Computed values

* RhCl(CO)2* → Rh(CO)2* + Cl* on Rh(111) precovered with 11.9 Al/nm², slab cell with a surface area of 1.01 nm²: RPBE//rev-vdW-DF2 (remark: a bond is so stretched that an adsorbate may be little more than its pieces; an adsorbed state may be short-lived; it may split as it lands; the search may have missed a lower arrangement of the layer) reaction barrier measured from the adsorbed reactant 0.00 eV
* surface reaction CH3C(O)2CHC(C)O_ads → CH3C(O)O_ads + CHC(C)O_ads over Ir(100): optB88-vdW//rev-vdW-DF2 (remark: the same calculation in rev-vdW-DF2 missed its lab check) reaction barrier measured from the adsorbed reactant 0.81 eV
* the reaction Ru(CH2CHCH2)2(cod)* → Ru(cyclo[CCH2CH2CHCHCH2CH2CH])(CH2CHCH2)2* + H* on Ru(0001) precovered with 7.5 NH per nm², 1.59 nm² cell, cod: 1,5-cyclooctadiene: r²SCAN+rVV10//rev-vdW-DF2 (remark: the same calculation in rev-vdW-DF2 missed its lab check on clean surfaces' barriers; the layer has a lower arrangement that the search missed) reaction barrier measured from the adsorbed reactant 1.21 eV, transition-state energy relative to the gas-phase reactant 0.13 eV